{"compound": "a single W adatom on Ru(0001) with Si in a quarter of its top layer", "method": "GGA-PBEsol", "remark": "the added element's arrangement is assumed", "energy change on swapping places with a surface atom [eV]": -0.493}
{"compound": "a single Ru adatom on Cu(111) with Mg in a quarter of its top layer", "method": "r²SCAN+rVV10", "remark": "functionals disagree on its spin; the added element's arrangement is assumed", "energy change on swapping places with a surface atom [eV]": -1.087}
{"compound": "isolated Rh adatom on Rh(111) with in-surface Ge at a concentration of 1/4 ML", "method": "GGA-PBEsol", "remark": "the added element's arrangement is assumed", "energy change on swapping places with a surface atom [eV]": -1.012}
{"compound": "single Cu adatom on Ta(110) with Mg in a quarter of its top layer", "method": "r²SCAN+rVV10", "remark": "the added element's arrangement is assumed", "energy change on swapping places with a surface atom [eV]": -0.577}